| Formula | System | Method | Remark | Result |
|---|---|---|---|---|
| gaseous PH3 | name: phosphine | r2SCAN-D4//ωB97X-D3(BJ) | this method's mean absolute error is over its lab check's limit | vertical ionization energy 10.41 eV |
| gaseous Cu(allyl)2 | name: bis(allyl)copper | r2SCAN-D4//ωB97X-D3(BJ) | not checked against measurements | vertical ionization energy 6.21 eV; adiabatic ionization energy 5.76 eV; vertical electron affinity 0.48 eV; adiabatic electron affinity (the anion is rearranged) 1.54 eV; anion vertical detachment energy (the anion is rearranged) 2.50 eV |
| gaseous cyclohexanone | - | ωB97M-V//ωB97X-D3(BJ) | - | vertical ionization energy 9.21 eV; adiabatic ionization energy 9.01 eV |
| gaseous Cu(acac)(CNMe) | name: (acetylacetonato)(methyl isocyanide)copper | r2SCAN-D4//ωB97X-D3(BJ) | not checked against measurements; the double hybrid and the other functionals disagree | vertical ionization energy 6.99 eV; adiabatic ionization energy 6.75 eV |